formula	case	method	remark	log10 of the rate constant of crossing the barrier in s⁻¹ (from the adsorbed state, 25 °C)	log10 of the rate constant of crossing the barrier in s⁻¹ (from the adsorbed state, 250 °C)	log10 of the rate constant of crossing the barrier in s⁻¹ (from the adsorbed state, 600 °C)
hydroxylated (101) face of α-cristobalite (SiO$_{2}$) bearing 4.9 Q³ silanols per nm²	etch step (*O)SiF3 + HCl(g) + NH3(g) → *OH + NH3(g) + SiClF3(g) (HCl breaking the last Si-O back bond, with NH3 as the proton's relay; once the site has reacted with 2 HF), 1.63 nm² supercell	transition-state theory on HSE06-D3(BJ)//r2SCAN+rVV10 with a ωB97M-V cluster correction	r2SCAN+rVV10 missed its lab check on barriers; a higher saddle may lie on the way; a proton is already shared or passed in the adsorbed state; the products lie above the transition state; the saddle covers only a later part of the step	-12.5	-1.9	3.9